Calculated properties

unsupported (101) nanosheet comprising 5 cationic layers of t-HfO₂ (P42/nmc), indexed on a 3.6 × 3.6 × 5.2 Å cell, with 4 HF taken up on each face per 45 Å² cell by one-shot HSE06 on r2SCAN+rVV10 orbitals and geometries (remark: not checked against measurements; the bare film is only metastable; it may have no barrier to the lower form; only metastable) → ΔE per adsorbed HF with respect to the clean film (negative when adsorption is favored) -1.476 eV